DFT results

Experiment gives Ni3S2 (R32) a cohesive energy of 4.3 eV per atom. Experiment gives Ni3S2 (heazlewoodite, rhombohedral, R32) a density of 5.867 g/cm³ (298 K). We ran r2SCAN meta-GGA on Ni3S2 [Im-3m] (no spin) and found that its density ρ is 6.11 g/cm3, its atomisation energy per atom is 4.11 eV/atom and its density of states at the Fermi level is 0.941 per eV per atom.
When F6LiNiV [P42nm] is calculated with r2SCAN+U, the density ρ is 3.92 g/cm3 and the E_hull (compound itself excluded from the hull) is -9 meV per atom.